Simulation summary

[hybrid DFT (HSE06)] aluminum nitride, Ga–Li defect pair (GaAl–LiAl), charge 0, spin 1, about Cs symmetry, nucleus: Al with 4 N at 1.87 to 1.92 Å, 1.92 Å from the atom with the most spin (remark: the isotropic part lacks core polarization): isotropic component of the aluminum-27 hyperfine interaction = -11.9 MHz, ²⁷Al anisotropic hyperfine constant b (A∥ = a + 2b) = 0.63 MHz
[r2SCAN on HSE06 geometries] α-alumina, Ge–La defect pair (GeAl–LaAl), charge 0, spin 1/2, about C1 symmetry, nucleus: Al with 6 O at 1.80 to 2.01 Å, 3.03 Å from the atom with the most spin (remark: this charge is never the stable one; the isotropic part lacks core polarization): isotropic component of the aluminum-27 hyperfine interaction = -3.97 MHz, ²⁷Al anisotropic hyperfine constant b (A∥ = a + 2b) = 0.47 MHz